Calculated properties

Task: estimate the WC result for a Zn$_{\mathrm{In}}$ center in hexagonal InAl$_2$C (P6$_3$/mmc) (1-in-8 replacement) (remark: doubtful: it includes the strain energy of another functional's geometry).
Answer: energy of substitution 0.27 eV

Q: What does DFT-PBEsol give for a Ge$_{\mathrm{Ga}}$ center in orthorhombic GaVO$_4$ (Cmcm) (1-in-6 replacement)?
A: The energy of substitution is 1.76 eV.

Task: estimate the DFT-PBEsol result for Si substituting for Al (site 3 of 5) in Ba2Al7Ge (P-4m2) (1 in 28).
Answer: energy of substitution -0.15 eV

Task: estimate the r2SCAN+SOC result for a Bi$_{\mathrm{Sn}}$ center in hexagonal BaAuSn (P6$_3$/mmc) (1-in-8 replacement) (remark: doubtful: it includes the strain energy of another functional's geometry).
Answer: energy of substitution -0.44 eV